DFT results

O-deficient site (V_O) with added H close to the a-Hf0.5Zr0.5O2/a-SiO2 interface, 0.3 Å deep in a-Hf0.5Zr0.5O2, measured from interface 1 / DFT-r2SCAN (remark: one site in one model; shallow levels aren't counted; the passivant doesn't stay bonded at the defect; includes a wider rearrangement of the stack; its depth differs with its charge) / stable charge state q at EF = EV (amorphous Hf0.5Zr0.5O2): 3 e / stable charge q with the Fermi energy at the amorphous Hf0.5Zr0.5O2 conduction-band edge: -1 e